| Formula | Functional | Remark | Energy of adsorption (negative = exothermic) [eV] | Formation energy with CH₄(g) and H₂(g) as reference states [eV] |
|---|---|---|---|---|
| cyclo[C(CH3)CH2CH2CH2CH] adsorbed on Si-terminated ZrSi2(021) (axes c < a < b) | RPBE//rev-vdW-DF2 | the same calculation in rev-vdW-DF2 missed its lab check | 0.25 | 6.22 |